Computed values

1. LiMg6Ga2AlTe9 in C222: hybrid DFT (HSE06) calculated energy band gap 1.05 eV
2. ScTiNbB6 in P63/mmc: DFT (r2SCAN) ħω_p (r²SCAN) 3.86 eV, r2SCAN square-wire resistivity ρ (w = 8 nm, T = 300 K) 29.8 μΩ·cm, ρ_ph(77 K) from Ziman's formula with r2SCAN 0.32 μΩ·cm, electron transport lifetime τ_tr at room temperature (Drude model, r2SCAN) 41.2 fs, r2SCAN phonon-limited TCR at room temperature 0.519 % per K, resistivity anisotropy ρ_max/ρ_min (r2SCAN) 1.41